First-principles data

## ordered BaTa0.5Nb0.5O3 (Fm-3m)
PBEsol+DMFT results
largest lasting moment of a d shell in the paramagnet: 0.379 μB
largest instantaneous moment of a d shell: 1.584 μB
mass enhancement of the quasiparticles: 1.291